Calculated properties

At the DFT (PBE) level, the (11-20) facet of NbTaC₂ [P-6m2, #187] (t_film = 3.7 Å) (remark: doubtful: the k-mesh, or the interpolation on it, may be too coarse) shows an E_vac − EF of 3.97 eV. At the MACE-MPA-0 (machine-learned potential) level, the (100) facet of MoW₂Si₆ [C2/m, #12] (t_film = 17.6 Å) shows a surface formation energy of 2.33 J/m^2. According to DFT (PBEsol), neutral H in an interstitial position (Hᵢ) in B20 RuSi (Si-rich case, periodic cell with 32 atoms) has an energy of formation of 0.60 eV. At the RPBE level, a Ga substitutional on Ge (Ga_{Ge}) in TiSrGeO₅ [P2₁/c, #14] (site fraction 1/4) (remark: doubtful) shows a M_tot per cell of 0.004 μ_B and a max. atomic spin moment ms of 0.001 μ_B. According to DFT (PBEsol), a sheet of Bi2Br3Cl3 (remark: doubtful) has a VBM depth below vacuum of 7.40 eV. At the DFT (PBE) level, the (11-20) facet of In₂PAs [P3m1, #156] (t_film = 4.3 Å) shows a mean distance to the closest neighbouring atom of 2.543 Å, a film thickness measured between the outermost atomic centers of 2.808 Å and a shortest interatomic contact of 2.512 Å. According to DFT-LDA, the (010) facet of NiPdGeSi [Pmc2₁, #26] (t_film = 5.9 Å) has an E_vac − EF of 4.56 eV. When bulk NbC (NaCl type, Fm-3m) is measured, the band gap is 0 eV (a metal, no gap). According to DFT (PBE), the (11-20) facet of NbC [P6₃/mmc, #194] (t_film = 4.7 Å) has a calculated band gap of 0.00 eV. According to DFT (PBEsol), a N substitutional on O (N_{O}) (site 2 of 5) in GeSiO₄ [C2, #5] (site fraction 1/24) has a M_tot per cell of 1 μ_B and a max. atomic spin moment ms of 0.320 μ_B. According to PBE+D3(BJ), a sheet of AlNbTe4 [P2/m] (1 layer) (remark: doubtful) has a N(E) within ~0.2 eV of EF of 0.370 states/eV per atom. According to DFT-LDA, SiGe5N8 [I-4] has an E_f of -0.59 eV/atom. According to DFT (PBE), a neutral Nb-on-Al antisite defect (Nb_{Al}) (site 1 of 6) in Al₁₂NbTa₂Ti [Pmmm, #47] (supercell size: 32 atoms) (remark: doubtful: the average over energy may be far from the value at the Fermi level itself, and can even change the other way) has a N(E) within ~0.4 eV of EF of 0.303 states/eV per atom.